Gd4C2Cl5 [Immm] | r2SCAN+rVV10 | maximum local magnetic moment: 6.98 μB | magnetic polarization J: 0.00 T | absolute value of the spin polarization at EF: 0.0 % | energetic preference for ferromagnetism over the lowest-lying alternative ordering: -22 meV per magnetic atom
AuI2Cl [P21/m] | r2SCAN+rVV10 | calculated electronic band gap: 0.86 eV